Simulation summary

* tetragonal CaPd2As2 in I4/mmm: r2SCAN meta-GGA density 7.07 g/cm3, formation energy with respect to competing phases 15 meV atom⁻¹, cohesive energy 4.00 eV per atom, DOS at the Fermi level 0.35 per eV per atom